DFT results

We ran r2SCAN+rVV10 on the reaction Ru(tmm)(CO)3 → C7H5O3Ru* + H* (by C-H scission; Ru(tmm)(CO)3 = tricarbonyl(trimethylenemethane)ruthenium) at a full inhibitor layer of benzenethiol (bound by PhSH → C6H5S* + ½ H2; 1.9 per nm²) on clean (0001) surface of ruthenium (A = 1.57 nm² per cell) (remark: the inhibitors move aside, over an unknown barrier) and found that its TS bond length of the reacting C–H pair is 1.50 Å, its TS bond length of the reacting H–Ru pair is 1.66 Å and its TS bond length of the reacting C–Ru pair is 2.14 Å. We ran transition-state theory on optB88-vdW//r2SCAN+rVV10 on the reaction O-H* + MoO2Cl2 → O-MoO2Cl* + HCl on monoclinic HfO2(001) (aminated, bridging NH2: 3.8 nm⁻², bridging OH: 3.8 nm⁻²) (surface cell area 1.06 nm², p = 10 Pa) (remark: r2SCAN+rVV10 missed its lab check on sticking probabilities; a lower path may exist; the adsorbed product is no minimum; the products lie above the transition state; the saddle may be that of another motion; the slab has a lower form; with estimated vibrations) and found that its log10 of net reaction events per site per second at 150 °C, disregarding competing reactions is 1.4, its log10 of net reaction events per site per second at 250 °C, disregarding competing reactions is 3.5, its log10 of net reaction events per site per second at 350 °C, disregarding competing reactions is 3.8 and its log10 of net reaction events per site per second at 450 °C, disregarding competing reactions is 3.3.